Computed values

CrB-type CuZr / DFT (r2SCAN) / average volume per atom: 17.4 Å^3/atom
Cd2PtLa (Cmcm, No. 63) / DFT (PBEsol) / resistivity of a square wire of width 8 nm at 300 K: 29.9 μΩ cm
ScYS2 (R-3m, No. 166) / r²SCAN with the coupling to phonons / linear specific heat coefficient at the r2SCAN level: 7.93 mJ/(mol K²)
Ca3Zn6Ga5 (C2/m) / DFT (r2SCAN) / magnetic moment: 0.00 μB per atom